{"formula": "α-chromium", "case": "neutral oxygen interstitial (Oᵢ), 32-atom cell, from the pure elements", "xc": "r2SCAN", "formation energy [eV]": 0.0}
{"formula": "Ti₁₂AgZn₃ intermetallic", "sg": "P4/mmm", "case": "neutral zinc monovacancy (V_Zn) (site 2 of 2), 32-atom cell, from the pure elements", "xc": "PET-OMat-S (machine-learned potential)", "formation energy [eV]": 2.7}
{"formula": "Co₃Ni₄Al₇ intermetallic", "sg": "Pm", "case": "neutral cobalt monovacancy (V_Co) (site 2 of 3), 28-atom cell, from the pure elements", "xc": "SOGGA", "remark": "doubtful: it includes the strain energy of another functional's geometry", "formation energy [eV]": 1.2}
{"formula": "lead tin sulfide (Pb₃SnS₄)", "sg": "R3̄m", "case": "neutral native tin interstitial (Snᵢ), 32-atom cell, from the pure elements", "xc": "LDA", "remark": "doubtful: it includes the strain energy of another functional's geometry", "formation energy [eV]": 1.8}
{"formula": "Mg₂Zn₄S₅Te", "sg": "P3", "case": "neutral zinc-on-magnesium antisite defect (Zn_Mg) (4-fold site), 36-atom cell, from the pure elements", "xc": "SevenNet-0 (machine-learned potential)", "formation energy [eV]": 1.3}
{"formula": "rubidium sodium platinum fluoride (RbNaPtF₆)", "sg": "P312", "case": "neutral fluorine monovacancy (V_F), 27-atom cell, from the pure elements", "xc": "PBEsol", "formation energy [eV]": 3.7}
{"formula": "VMo₂ intermetallic", "sg": "Cmcm", "case": "neutral vanadium monovacancy (v_V), 36-atom cell, Mo-rich", "xc": "PBEsol", "formation energy [eV]": 3.5}
{"formula": "HfPt₄S₄Se₆", "sg": "C2/m", "case": "neutral selenium monovacancy (V_Se) (site 1 of 3), 30-atom cell, from the pure elements", "xc": "vdW-DF-C09", "remark": "doubtful: it includes the strain energy of another functional's geometry", "formation energy [eV]": 2.3}
{"formula": "potassium titanium iron oxide (K₂TiFeO₆)", "sg": "P4mm", "case": "neutral iron monovacancy (V_Fe), 40-atom cell, from the pure elements", "xc": "r2SCAN", "remark": "doubtful", "formation energy [eV]": 5.3}
{"formula": "yttrium silver zirconium sulfide (YAgZrS₄)", "sg": "Imma", "case": "neutral hydrogen interstitial (Hᵢ), 28-atom cell, from the pure elements", "xc": "HSE06", "remark": "doubtful: it includes the strain energy of another functional's geometry", "formation energy [eV]": 1.3}
{"formula": "Hf₂Ga₂Al intermetallic", "sg": "P4/mbm", "case": "neutral gallium monovacancy (V_Ga), 40-atom cell, from the pure elements", "xc": "HSE06", "remark": "doubtful: it includes the strain energy of another functional's geometry", "formation energy [eV]": 2.1}
{"formula": "Sr₂ScPt₄Zn₃ intermetallic", "sg": "P4̄m2", "case": "neutral zinc-on-scandium antisite defect (Zn_Sc), 40-atom cell, from the pure elements", "xc": "vdW-DF3-opt2", "remark": "doubtful: it includes the strain energy of another functional's geometry", "formation energy [eV]": 0.9}
{"formula": "Sr₂PdAg intermetallic", "sg": "P2₁/m", "case": "neutral silver monovacancy (V_Ag), 32-atom cell, from the pure elements", "xc": "r2SCAN", "formation energy [eV]": 0.6}
{"formula": "Ge2Si3", "sg": "I-4m2", "case": "neutral Ge interstitial, 50-atom cell, Si-rich", "xc": "LDA", "remark": "doubtful: it includes the strain energy of another functional's geometry", "formation energy [eV]": 3.4}
{"formula": "hafnium nickel silicide (Hf₂NiSi₂)", "sg": "P4/mbm", "case": "neutral silicon monovacancy (V_Si), 30-atom cell, from the pure elements", "xc": "HSE06", "remark": "doubtful: it includes the strain energy of another functional's geometry", "formation energy [eV]": 2.6}
{"formula": "Ba₈Pt₃Pd₂ intermetallic", "sg": "C2/m", "case": "neutral palladium monovacancy (V_Pd), 26-atom cell, from the pure elements", "xc": "r2SCAN", "formation energy [eV]": 0.7}
{"formula": "ordered InP₀.₇₅As₀.₁₂₅Sb₀.₁₂₅", "sg": "Pm", "case": "neutral native arsenic interstitial (Asᵢ), 32-atom cell, from the pure elements", "xc": "PBEsol", "remark": "doubtful", "formation energy [eV]": 2.4}
{"formula": "Au₆In₂Sn intermetallic", "sg": "C2/m", "case": "neutral indium monovacancy (V_In), 27-atom cell, from the pure elements", "xc": "PET-OMat-S (machine-learned potential)", "formation energy [eV]": 0.9}
{"formula": "YNi₂GeP", "sg": "I4mm", "case": "neutral germanium monovacancy (V_Ge), 25-atom cell, from the pure elements", "xc": "r2SCAN", "formation energy [eV]": 2.2}
{"formula": "Y₂Au₃Al₄Sn intermetallic", "sg": "P4̄m2", "case": "neutral aluminum-on-yttrium antisite defect (Al_Y), 40-atom cell, from the pure elements", "xc": "MS0", "remark": "doubtful: it includes the strain energy of another functional's geometry", "formation energy [eV]": 3.6}
{"formula": "HfTiMoPd", "sg": "P4mm", "case": "neutral Hf-on-Pd antisite, 32-atom cell, from the pure elements", "xc": "PET-OMat-S (machine-learned potential)", "formation energy [eV]": 2.2}
{"formula": "Ta₂V₃W intermetallic", "sg": "R3̄m", "case": "neutral oxygen interstitial (Oᵢ), 24-atom cell, from the pure elements", "xc": "r2SCAN", "formation energy [eV]": -2.2}
{"formula": "IrRh₂Al₈ intermetallic", "sg": "P1", "case": "neutral nitrogen interstitial (Nᵢ), 33-atom cell, from the pure elements", "xc": "mBEEF", "remark": "doubtful: it includes the strain energy of another functional's geometry", "formation energy [eV]": 0.0}
{"formula": "Sr₂AuAg₃Al₄ intermetallic", "sg": "P4̄m2", "case": "neutral helium interstitial (Heᵢ), 30-atom cell, from the pure elements", "xc": "r2SCAN", "formation energy [eV]": 1.4}